| formula | case | functional | remark | adsorption energy before reaction (negative if bound) [eV] | reaction energy (from the separated reactants to the product) [eV] |
|---|---|---|---|---|---|
| H/Ge(110) surface, H-covered everywhere but the reaction site | reaction SnH4(g) → SnH3* + H* (dissociative adsorption) at two bonded surface atoms (bare Ge and bare Ge), 1.36 nm² surface cell | HSE06-D3(BJ)//r²SCAN+rVV10 | not checked against measurements | -0.60 | -2.16 |